DFT-r2SCAN gives Zr2VN (P6_3/mmc) (using the Zr2AlN cell parameters) a magnetic moment of 0.47 Bohr magnetons per atom.